First-principles data

RuCoPtSi6 (P3m1) was studied in DFT (PBEsol), where its lattice parameter along the a axis equals 3.823 Å, its cell parameter along the c axis equals 10.20 Å, its density equals 6.737 g/cm³, its nearest-neighbor distance averaged over all atoms equals 2.345 Å, its smallest first-neighbour distance of cobalt equals 2.236 Å and its maximum first-shell Co–neighbour separation r_max equals 2.363 Å.

Within DFT (PBE), Sc₃Fe₂Ge₃ (Cmcm) is found to have a lattice parameter along the a axis of 4.025 Å, a length of lattice vector b of 10.14 Å and a cell parameter along the c axis of 13.13 Å.

Within DFT (PBE), TaMoN₂ (P3m1) is found to have a lattice parameter along the a axis of 3.106 Å, a cell parameter along the c axis of 12.10 Å, a density of 10.02 g/cm³ and a nearest-neighbor distance averaged over all atoms of 1.971 Å.

Within rVV10, WZrS₂Te₂ (P-6m2) is found to have a lattice parameter along the a axis of 3.597 Å, a cell parameter along the c axis of 13.12 Å, a density of 6.712 g/cm³, a nearest-neighbor distance averaged over all atoms of 2.691 Å, a smallest first-neighbour distance of sulfur of 2.611 Å and a maximum first-shell S–neighbour separation r_max of 2.611 Å.

Within DFT (PBEsol), ZrSiC₂ (P6₃mc) is found to have a lattice parameter along the a axis of 3.285 Å, a cell parameter along the c axis of 11.23 Å, a density of 4.535 g/cm³, a nearest-neighbor distance averaged over all atoms of 1.971 Å, a smallest first-neighbour distance of carbon of 1.898 Å and a maximum first-shell C–neighbour separation r_max of 2.111 Å.

TaMo₃S₈ (Imm2) (uniaxial [010] strain of -1%) was studied in PBE+D3(BJ), where its lattice parameter along the a axis equals 3.192 Å, its length of lattice vector b equals 23.65 Å, its cell parameter along the c axis equals 5.532 Å, its density equals 5.767 g/cm³, its nearest-neighbor distance averaged over all atoms equals 2.409 Å and its smallest first-neighbour distance of molybdenum equals 2.405 Å.

Within DFT (PBEsol), Sr₂TiSnO₆ (P4/mmm) (7.5 GPa) is found to have a lattice parameter along the a axis of 5.548 Å, a cell parameter along the c axis of 3.939 Å, a density of 5.995 g/cm³, a nearest-neighbor distance averaged over all atoms of 2.102 Å, a smallest first-neighbour distance of oxygen of 1.912 Å and a maximum first-shell O–neighbour separation r_max of 2.012 Å.

ordered GeS₀.₅Te₀.₂₅Se₀.₂₅ (Pm) was studied in rVV10, where its lattice parameter along the a axis equals 4.592 Å, its length of lattice vector b equals 3.922 Å, its cell parameter along the c axis equals 11.13 Å, its density equals 4.652 g/cm³, its nearest-neighbor distance averaged over all atoms equals 2.537 Å and its lattice parameter β (conventional cell) equals 91.04 degrees.

ordered Hf₀.₅Zr₀.₅O₂ (P-4m2) was studied in DFT (PBE), where its lattice parameter along the a axis equals 3.612 Å, its cell parameter along the c axis equals 5.263 Å, its density equals 8.071 g/cm³ and its nearest-neighbor distance averaged over all atoms equals 2.076 Å.

Within DFT (LDA), an isolated sheet of HfSSe (uniaxial ε = +0.8% along the shortest lattice translation) is found to have a lattice parameter along the a axis of 3.648 Å, a length of lattice vector b of 6.245 Å, a nearest-neighbor distance averaged over all atoms of 2.545 Å, a vertical distance between the top and bottom atoms of 3.178 Å, a smallest first-neighbour distance of selenium of 2.630 Å and a maximum first-shell Se–neighbour separation r_max of 2.651 Å.

ZrMo₅N₆ (C2/m) ((001) biaxial strain, ε = +1.6%) was studied in DFT (r2SCAN), where its lattice parameter along the a axis equals 15.22 Å, its length of lattice vector b equals 2.950 Å, its cell parameter along the c axis equals 5.672 Å, its density equals 8.539 g/cm³, its nearest-neighbor distance averaged over all atoms equals 2.174 Å and its smallest first-neighbour distance of nitrogen equals 2.150 Å.

Li3Mn5Ag4O12 (C2/m) was studied in PBE+U, where its lattice parameter along the a axis equals 5.431 Å, its length of lattice vector b equals 8.859 Å, its cell parameter along the c axis equals 12.36 Å and its lattice parameter β (conventional cell) equals 101.7 degrees.